r2SCAN+SOC gives Pb6SSe3Te2 in C2/m, No. 12 (remark: doubtful: it includes the strain energy of another functional's geometry) a formation energy from the elements of -0.50 eV per atom.

r2SCAN+rVV10 gives Pd substituting for Cu in V3Cu2 in I4/mmm (1 in 10) a substitution energy E_sub of -0.67 eV.

r²SCAN gives ordered BaCuCrTe0.5S2.5 in Pm, No. 6 a largest local magnetic moment (spin contribution) of 3.033 μB and an energy of mixing ΔE_mix (reference states: BaCuCrTe3 and BaCuCrS3, both in space group P21/m) of 46.44 meV atom⁻¹.

revTPSS predicts that Cu substituting for Mg in NaMgSb in P4/nmm (1 in 8) has a calculated largest energy gap near the Fermi level of 0.966 eV and a calculated HOMO-LUMO energy gap ΔE_HL of 0.000 eV.

vdW-DF3-opt1 predicts that In3Hf2Mg in P4/mmm, No. 123 (remark: doubtful: it includes the strain energy of another functional's geometry) has a formation energy from the elements of -0.16 eV per atom.

r²SCAN gives Ni2YbSi2 in I4/mmm, No. 139 (remark: doubtful: the average over energy may be far from the value at the Fermi level itself, and can even change the other way) a DOS within ~0.4 eV of E_F of 2.420 states/eV per atom.

r²SCAN gives a neutral Mo-on-W antisite (next to 4 Mo and 4 W) in W3Mo in Fm-3m (32-atom cell) a mean outward relaxation of the nearest neighbours around the defect of -0.002 angstrom and a largest displacement magnitude among host-lattice atoms of 0.003 angstrom.

MACE-MPA-0 (machine-learned potential) gives WCo2Si2 in I4/mmm, No. 139 a K_0 of 271 GPa.